First-principles data

Calculations on Al4Se3S3 (Cm) (-0.5% uniaxial strain along [001]) with PBEsol+D3(BJ) yield a calculated E_g of 1.44 eV.
Calculations on Si2CSn (Fmm2) with PBEsol yield an atomic volume of 18.5 Å^3/atom.